Compound; Case; Theory; Remark; Result
adsorbed WO2Cl2 on W(110); -; rev-vdW-DF2; "this method missed its lab check on binding energies; a pose with a barely broken bond is lower; some starts fell apart, so it may be short-lived"; "harmonic free energy of adsorption at 10 Pa (200 °C) -2.69 eV; harmonic free energy of adsorption at 10 Pa (300 °C) -2.41 eV; harmonic free energy of adsorption at 10 Pa (400 °C) -2.13 eV"
InGaZnO4 (amorphous, low density, 4.75 g/cm³); "Ga atom (bonded to 3 O; to 4 O without the defect; 1.73 Å from the defect) at an O vacancy (charge 0; the missing O was bonded to 2 Ga and 1 Zn; nearest metals Zn at 1.3 Å, Ga at 1.6 Å, Ga at 1.7 Å, Ga at 3.5 Å and In at 3.8 Å)"; r²SCAN; "such values missed their lab check; a learned potential made the glass"; "quadrupole coupling C_Q of ⁷¹Ga 14.8 MHz; field-gradient asymmetry η 0.47"